Simulation summary

Task: estimate the r2SCAN+rVV10 result for CF4 adsorbate on the clean (110) face of rutile-structured SnO2 (molecularly adsorbed at 0.78 per nm²).
Answer: shortest adsorbate-surface F(ads)···Sn(surf) contact (non-bonded) 2.74 Å and largest-magnitude change in C-F bond length on adsorption (signed) 0.025 Å